- hydroxylated (0001) surface of α-Al<sub>2</sub>O<sub>3</sub> at a bridging OH coverage of 15.3 nm⁻², loss peak (mostly the O-H stretch of OH bonded to two Al; the higher in wavenumber of 2 such) in the infrared difference spectrum (after less before, reacting groups only, field normal to the surface, 20 cm-1 line width) of the step O-H* + Hf(OMe)4 → O-Hf(OMe)3* + MeOH, A<sub>cell</sub> = 1.4 nm²: r2SCAN+rVV10 (remark: such values missed their lab check in r2SCAN+rVV10; the product may have lower forms) harmonic vibrational wavenumber ν̃ 3864 1/cm
- Si(110) covered with hydrogen except at the reacting site, band of the antisymmetric Si-Cl stretch of Cl bonded to Si (one mode per cell) at the reacting site after the step SiH2Cl2(g) → SiHCl2* + H* (at two bonded surface atoms (bare Ge and bare Ge)), A<sub>cell</sub> = 1.3 nm²: rev-vdW-DF2 (remark: the product may have lower forms) harmonic vibrational wavenumber ν̃ 531 1/cm
- β-Si<sub>3</sub>N<sub>4</sub>(0001) functionalized with NH<sub>2</sub> at 6.0/nm² and NH at 6.0/nm², band of the N-H stretch of weakly hydrogen-bonded NH bonded to two Si (mixed with the antisymmetric N-H stretch of NH2 bonded to Hf and Si; one mode per cell) at the reacting site after the step N-H* + Hf(NMe2)4 → N-Hf(NMe2)3* + HNMe2, A<sub>cell</sub> = 1.5 nm²: rev-vdW-DF2 (remark: such values missed their lab check in r2SCAN+rVV10; the product may have lower forms) harmonic vibrational wavenumber ν̃ 3410 1/cm
- monoclinic ZrO2 (P21/c), interstitial C, charge +4, C1 symmetry, local vibrational mode: the 2nd highest of 4: PBEsol at r2SCAN's lattice (remark: its lab check passed, but had no case like this; the structure may be metastable in r2SCAN) ω<sub>harm</sub> 1401 1/cm
- 2H-WSe2 (P63/mmc), N on Se's site next to Nb on W's site, 2H polytype, at the measured lattice, charge 0, Cs symmetry, local vibrational mode: the highest of 3: PBEsol ω<sub>harm</sub> 603 1/cm
- hydroxylated monoclinic HfO2(-111), with 2.3 terminal OH and 2.3 bridging OH per nm², band of the bend of OH bonded to Hf (mixed with the torsion of OH bonded to Hf; the higher in wavenumber of 2 such; one mode per cell) at the reacting site after the step Mo(CO)6 → Mo(CO)5* + CO, 1.3 nm² cell: r2SCAN+rVV10 (remark: such values missed their lab check in r2SCAN+rVV10; the product may have lower forms) harmonic vibrational wavenumber ν̃ 779 1/cm, harmonic frequency ω of the deuterated analog (D for H) 585 1/cm
- alpha-cristobalite SiO<sub>2</sub> (101) surface carrying 4.9 × 10¹⁴ single silanols/cm², loss peak (mostly the O-H stretch of weakly hydrogen-bonded OH bonded to Si) in the infrared difference spectrum (after less before, reacting groups only, field normal to the surface, 20 cm-1 line width) of the step O-H* + GaMe3 → O-GaMe2* + CH4, A<sub>cell</sub> = 1.6 nm²: r2SCAN+rVV10 (remark: such values missed their lab check in r2SCAN+rVV10; the product may have lower forms) harmonic vibrational wavenumber ν̃ 3697 1/cm
- bare Cu(111) surface, band of the C-H stretch of CH bonded to two C and Cu (one mode per cell) at the reacting site after the step aniline → NHPh* + H* (aniline dissociates at a bond to H), A<sub>cell</sub> = 0.9 nm²: PBEsol (remark: such values missed their lab check in r2SCAN+rVV10; the product may have lower forms) harmonic vibrational wavenumber ν̃ 2994 1/cm
- GaN, P on the N site complexed with H at an interstitial site, charge +1, Cs symmetry, local vibrational mode: the highest of 6 found about its light atoms, mainly a stretch of N-H: RPBE at r2SCAN's lattice (remark: the structure may be metastable in r2SCAN) ω<sub>harm</sub> 3208 1/cm
- 4H-CSi (P6<sub>3</sub>mc), Ti on the Si site complexed with the C self-interstitial, 4H polytype, charge 0, Cs symmetry, local vibrational mode: the 3rd highest of 3, mostly of atoms other than the defect's C, in a phonon gap: r2SCAN (remark: its lab check passed, but had no case like this) ω<sub>harm</sub> 674 1/cm, harmonic frequency with ¹³C substituted for ¹²C at the defect C atom 673 1/cm, harmonic frequency with one ¹²C atom 1.34 Å from the defect's C replaced by ¹³C 659 1/cm
- gaseous SF3⁺, singlet, cation of: sulfur trifluoride: ωB97X-D3(BJ) harmonic normal-mode frequency no. 1 of 6 counted from the lowest 389 1/cm, harmonic normal-mode frequency no. 2 of 6 counted from the lowest 390 1/cm, harmonic normal-mode frequency no. 3 of 6 counted from the lowest 539 1/cm, harmonic normal-mode frequency no. 4 of 6 counted from the lowest 1003 1/cm, harmonic normal-mode frequency no. 5 of 6 counted from the lowest 1007 1/cm, harmonic normal-mode frequency no. 6 of 6 counted from the lowest 1008 1/cm
- Ge, F at an interstitial site complexed with H at an interstitial site, at the measured lattice, charge 0, C3v symmetry, local vibrational mode: the 2nd highest of 3, mainly a stretch of Ge-F: RPBE (remark: the structure may be metastable in r2SCAN) ω<sub>harm</sub> (64-site cell, 1 k-point) 391 1/cm
- InGaZnO4 (P2/m), Li on Zn's site next to N on O's site, Ga and Zn ordered in rows, charge +3, C1 symmetry, local vibrational mode: the highest of 3 found about its light atoms: PBEsol at r2SCAN's lattice (remark: its lab check passed, but had no case like this; further local modes may be missing) ω<sub>harm</sub> 1114 1/cm
- bare Mo(110) surface, band of the skeletal bend at S bonded to C and three Mo (mixed with the Mo-S stretch of S bonded to C and three Mo; skeletal bend at Mo bonded to 10 Mo and S; one mode per cell) at the reacting site after the step EtSH → SEt* + H* (EtSH dissociates at a bond to H), A<sub>cell</sub> = 1.1 nm²: rev-vdW-DF2 (remark: such values missed their lab check in r2SCAN+rVV10; the product may have lower forms) harmonic vibrational wavenumber ν̃ 378 1/cm
- gaseous InFI⁺, singlet, cation of: fluoroiodoindium: ωB97X-D3(BJ) harmonic normal-mode frequency no. 1 of 4 counted from the lowest 104 1/cm, harmonic normal-mode frequency no. 2 of 4 counted from the lowest 106 1/cm, harmonic normal-mode frequency no. 3 of 4 counted from the lowest 257 1/cm, harmonic normal-mode frequency no. 4 of 4 counted from the lowest 712 1/cm
- bare Ru(0001), band of the symmetric Ru-N stretch of N bonded to two C and two Ru (mixed with the motion of the slab's own bonds; one mode per cell) at the reacting site before the step NMe2* + H* → HNMe2 (earlier: HNMe2 dissociates at a bond to H), 1.0 nm² cell: rev-vdW-DF2 (remark: such values missed their lab check in r2SCAN+rVV10) harmonic vibrational wavenumber ν̃ 309 1/cm
- AlN(0001) with 0.75 ML OH and 0.25 ML H<sub>2</sub>O on the top-layer Al atoms, band of the Al-O stretch of OH bonded to Al (mixed with the motion of the slab's own bonds; 8 modes per cell), A<sub>cell</sub> = 1.0 nm²: PBEsol (remark: the slab has an unscreened polarization field) mean harmonic wavenumber weighted by IR intensity 683 1/cm
- OZn, C on the O site, charge 0, Cs symmetry, local vibrational mode: the only one: HSE06 at r2SCAN's lattice (remark: its lab check passed, but had no case like this; may lie within the host's longitudinal optical band) ω<sub>harm</sub> (72-site cell, 1 k-point) 589 1/cm
- gaseous HfClBr⁻, doublet, anion of: bromochlorohafnium: ωB97X-D3(BJ) harmonic normal-mode frequency no. 1 of 4 counted from the lowest 39 1/cm, harmonic normal-mode frequency no. 2 of 4 counted from the lowest 40 1/cm, harmonic normal-mode frequency no. 3 of 4 counted from the lowest 212 1/cm, harmonic normal-mode frequency no. 4 of 4 counted from the lowest 319 1/cm
- AlAs, O on the As site complexed with H at an interstitial site, charge 0, Cs symmetry, local vibrational mode: the 9th highest of 10 found about its light atoms, in a phonon gap: r2SCAN (remark: its lab check passed, but had no case like this; further local modes may be missing) ω<sub>harm</sub> 238 1/cm, harmonic frequency ω with the defect oxygen atom labeled as ¹⁸O instead of ¹⁶O 236 1/cm
- gaseous GaO(OH), name: hydroxooxogallium: ωB97X-D3(BJ) harmonic normal-mode frequency no. 1 of 6 counted from the lowest 186 1/cm, harmonic normal-mode frequency no. 2 of 6 counted from the lowest 196 1/cm, harmonic normal-mode frequency no. 3 of 6 counted from the lowest 718 1/cm, harmonic normal-mode frequency no. 4 of 6 counted from the lowest 826 1/cm, harmonic normal-mode frequency no. 5 of 6 counted from the lowest 984 1/cm, harmonic normal-mode frequency no. 6 of 6 counted from the lowest 3896 1/cm
- β-Ga<sub>2</sub>O<sub>3</sub> (C2/m), Be on the Ga site complexed with H at an interstitial site, charge 0, at a 4-fold site of Ga, Cs symmetry, local vibrational mode: the highest of 3, mainly a stretch of O-H: RPBE at r2SCAN's lattice ω<sub>harm</sub> 3587 1/cm
- hydroxylated rutile SnO2(110), with 4.7 terminal OH and 4.7 bridging OH per nm², band of the bend of OH bonded to two Sn (the higher in wavenumber of 2 such; 6 modes per cell), A<sub>cell</sub> = 1.3 nm²: PBEsol (remark: such values missed their lab check in r2SCAN+rVV10) mean harmonic wavenumber weighted by IR intensity 1252 1/cm